crystal  symmetry  system  observed  theory  remark  result
FeS  P6_3/mmc  -  FeS (hexagonal): density = 4.84 g/cm³  rev-vdW-DF2  -  lattice constant a 3.320 Å; lattice constant c 5.080 Å; density 6.019 g/cm³; mean distance to the nearest neighbour 2.300 Å; shortest distance from Fe to another atom 2.300 Å
Ni6Si2Ge  P-6  -  -  PW91  -  computed band gap 0.0 eV
In2S  Pn-3m  -  -  DFT-r2SCAN  -  density of states within about 0.2 eV of the Fermi level 0.938 states/eV per atom
wurtzite FLi  -  +1% biaxial strain in the (11-20) plane  unstrained FLi (Fm-3m): band gap = 13.6 eV (direct, at zone centre)  GLLB-SC  -  computed smallest direct gap 13.55 eV
C2SiTi  P3m1  -  -  DFT-PBEsol  -  volume 12 Å³/atom
B20 RuSi  -  -  -  CHGNet 0.3.0 (machine-learned potential)  -  lowest optical phonon at the zone centre (negative if imaginary) 48.83 cm⁻¹
Ti5Ga4  P63/mcm  +3% uniaxial strain along [0001]  -  DFT-r2SCAN  -  mean transverse strain -0.550 %
CdHgSSe  P3m1  -  -  Stillinger-Weber (force field)  -  shear modulus (Hill average) 27.85 GPa; Young's modulus (Hill average) 72.24 GPa; elastic constant C11 99.73 GPa; elastic constant C12 42.64 GPa; elastic constant C13 36.96 GPa; elastic constant C33 101.1 GPa
Ta2Zr  Fmmm  -  -  DFT-PBE  -  density of states at the Fermi level 1.616 states/eV per atom; mean Fermi velocity 4.036 10⁵ m/s; shear modulus (Hill average) 41.30 GPa; Young's modulus (Hill average) 113.1 GPa; Poisson's ratio (Hill average) 0.369; longitudinal speed of sound in a polycrystal 3.950 km/s
Ca3Cd8  Im-3m  on the lattice of Ca3Au8  -  DFT-r2SCAN  -  mean distance to the nearest neighbour 2.933 Å; mean distance from the Cd site to its first shell of neighbours 3.039 Å
FeCoNi6  R-3m  -  -  PET-OMat-S (machine-learned potential)  -  volume 11 Å³/atom
HfSiTe  -  freestanding sheet, +0.5% biaxial strain in its plane  -  DFT-r2SCAN  -  work function 4.8 eV
γ-P3N5  Imm2  -1.2% biaxial strain in the (001) plane  -  DFT (LDA)  without LO-TO splitting  top optical phonon 1185 cm-1
Co12Hf2P7  P-6  -  -  DFT-PBEsol  -  density 9.109 g/cm³; mean distance to the nearest neighbour 2.210 Å; lattice constant a 8.799 Å; lattice constant c 3.482 Å; mean distance from the Hf site to its first shell of neighbours 2.838 Å
GaSeTeTl  Fmmm  +2% uniaxial strain along [100], other dimensions held  -  DFT-PBE  -  mean distance to the nearest neighbour 2.774 Å; shortest distance from Tl to its first shell of neighbours 3.438 Å; longest distance from Tl to its first shell of neighbours 3.609 Å
Hf2Nb  P-3m1  -  -  DFT-PBE  -  density of states within about 0.2 eV of the Fermi level 0.972 states/eV per atom